Crystal	Case	Functional	Remark	E<sub>B</sub>(Ga 2p3/2) (adsorbate-free surface E<sub>vac</sub> = 0, calibrated to one experimental line) [eV]
bare a-InGaZnO<sub>4</sub>	surface Ga atom (bonded to 4 O, and to N of the adsorbate; 1.7 Å below the adsorbate-free surface's top heavy atom) beside intact adsorbed HfCp(NMe2)3, surface coverage 0.86 nm⁻²	HSE06 ΔSCF on r2SCAN+rVV10 geometries	its lab check passed, but had no case like this; one small patch, and a learned potential made the glass; its calibration, in a metal, may not carry over	1122.96